First-principles data

At the GGA-PBEsol level, a neutral Rb vacancy in rock-salt RbH in Fm-3m (32-atom cell, H-rich) shows a defect formation energy of 2.48 eV. At the GGA-PBE level, a neutral Ti vacancy (site 1 of 2) in Ti2Si3C5 in R3m (40-atom cell, from the pure elements) shows a defect formation energy of 7.05 eV.